Computed values

Calculations on TlSnSbBr6 in P4_2nm, No. 102 with r²SCAN+rVV10 yield a mean atomic volume of 36.8 Å3/atom.
With r2SCAN meta-GGA, we obtain for Y3IrO in Cmcm a σ_abs/V for a small spherical nanoparticle in water at λ = 400–700 nm of 20 μm²/μm³ and a σ_abs/V for a small spherical nanoparticle in water at λ = 700–1350 nm of 7.6 μm²/μm³.
Calculations on Ir2B in Fdd2, No. 43 with r2SCAN meta-GGA yield a real part ε_1 of the complex permittivity for 633 nm light of -0.03 and an imaginary part of the dielectric function at 633 nm of 23.
Calculations on Y2In in Pnma, No. 62 with r2SCAN meta-GGA yield a Fermi-level density of states of 0.73 per eV per atom.
Calculations on HfNiP in P6_3/mmc, No. 194 with r2SCAN meta-GGA yield an EFG V_zz (Ni) of -0.79 ×10²¹ V/m², an asymmetry parameter of the electric field gradient at Ni of 0.00, a magnitude of C_Q(Ni) of 3.09 MHz, a highest zero-field quadrupole resonance frequency of the Ni nuclei of 1.54 MHz, an EFG V_zz (P) of 1.34 ×10²¹ V/m² and an asymmetry parameter of the electric field gradient at P of 0.00.
With r2SCAN meta-GGA, we obtain for EuZn2As2 in P-3m1, No. 164 a modulus of rigidity of 37.8 GPa, a Young's modulus (Y) of 94.5 GPa, a Poisson's ratio ν of 0.25, a density of 6.64 g cm⁻³, a bulk modulus B of 62.8 GPa and an A^U of 0.36.
With r²SCAN+U, we obtain for CeCrBO5 in C2/c a magnetic moment on the cerium atom of 0.18 μ_B and a magnetic moment on the chromium atom of 2.25 μ_B.
Calculations on NaMoSi2O6 in C2/c, No. 15 with r²SCAN+U yield an EFG V_zz (Na) of 1.28 ×10²¹ V/m², an asymmetry parameter of the electric field gradient at Na of 0.22, a magnitude of C_Q(Na) of 3.21 MHz, a highest zero-field quadrupole resonance frequency of the Na nuclei of 1.62 MHz, an EFG V_zz (Mo) of -14.5 ×10²¹ V/m² and an asymmetry parameter of the electric field gradient at Mo of 0.01.
With r2SCAN meta-GGA, we obtain for AgClF in C2/c, No. 15 a formation energy from the elements of -0.93 eV per atom.
With r2SCAN meta-GGA, we obtain for the 99Ru Mössbauer spectrum of V2WRu in Fm-3m a ruthenium isomer shift referenced to metallic ruthenium of 0.14 mm/s and an e²qQ for Ru of 0.00 mm/s.
Calculations on LiTl2RhCl6 in P-3m1, No. 164 with r²SCAN+rVV10 yield a centre of gravity of the occupied Cl 3p states with respect to the top of the valence band of -2.61 eV.
With r2SCAN meta-GGA, we obtain for Ce4YN5 in I4/mmm a formation energy from the elements of -1.74 eV per atom.
With r2SCAN meta-GGA, we obtain for Fr2TcF6 in P-3m1, No. 164 a formation energy from the elements of -2.85 eV per atom.
Calculations on GeRuS in Pmn21 with r2SCAN meta-GGA yield a hole effective mass along the c axis of 0.79 mₑ, a b-axis hole effective mass of 1.8 mₑ and a hole effective mass along the a axis of 2.6 mₑ.
Calculations on LaAu2Ga2Sn in P-3m1, No. 164 with r2SCAN meta-GGA yield a magnitude of C_Q(Ga) of 31.2 MHz, a highest zero-field quadrupole resonance frequency of the Ga nuclei of 15.6 MHz, an EFG V_zz (Sn) of -6.03 ×10²¹ V/m² and an asymmetry parameter of the electric field gradient at Sn of 0.00.
With r²SCAN with spin–orbit coupling, we obtain for Ca3Te2Se in Immm, No. 71 a valence-band Δ_SO of 0.75 eV, a spin splitting of the valence band of 0.00 meV, a spin-splitting parameter α of the valence band of 0.00 eV Å, a CB spin splitting of 0.00 meV and a spin-splitting coefficient α for conduction electrons of 0.00 eV Å.
Calculations on NbV6Mo5 in Cmmm, No. 65 with r2SCAN meta-GGA yield a 4d orbital population per Nb atom (occupied states) of 4.4, an occupied Nb 4d band centre relative to E_F of -1.91 eV, a 3d orbital population per V atom (occupied states) of 3.9, an occupied V 3d band centre relative to E_F of -1.51 eV, a 4d orbital population per Mo atom (occupied states) of 5.4 and an occupied Mo 4d band centre relative to E_F of -2.09 eV.
Calculations on the 193Ir Mössbauer spectrum of PaIrPd2 in P4/mmm with r2SCAN meta-GGA yield an iridium isomer shift referenced to metallic iridium of 0.67 mm/s.
Calculations on K3H2Cl in P-3m1, No. 164 with r²SCAN+rVV10 yield an electron effective mass of 0.55 mₑ.
Calculations on the 119Sn Mössbauer parameters of HgSn3SbAs in P2_1/m, No. 11 with r²SCAN+rVV10 yield a ⟨δ⟩ relative to CaSnO3 or SnO2 of 2.65 mm/s.
With r²SCAN+rVV10, we obtain for Rb2TlZnCl5 in I4/mcm, No. 140 an in-plane (ab) hole effective mass of 20 mₑ and a hole effective mass along the c axis of 0.51 mₑ.
With r2SCAN meta-GGA, we obtain for TiZn6Al in Cmmm an elastic stiffness C44 of 26.0 GPa, an elastic stiffness C55 of 76.5 GPa and an elastic stiffness C66 of 65.6 GPa.
Calculations on Y4NiAl in P21/m with r2SCAN meta-GGA yield an unscreened plasma frequency of 2.08 eV, a root-mean-square Fermi velocity of 2.31 ×10⁵ m/s, a figure of merit ρ_0λ of 28.6 ×10⁻¹⁶ Ω m², an ω_p,min of 1.78 eV, a ħω_p (max) of 2.36 eV and a ρ × λ (best axis) of 22.9 ×10⁻¹⁶ Ω m².
Calculations on LaYZr2O7 in Imma, No. 74 with r2SCAN meta-GGA yield a ratio of bulk modulus to shear modulus of 1.87, a longitudinal wave speed c_L of 7.19 km s⁻¹, a transverse acoustic velocity of 4.02 km s⁻¹, a Debye-averaged speed of sound of 4.47 km s⁻¹, a Debye temp. of 556 K and a glass limit of κ_lat of 1.5 W/(m K).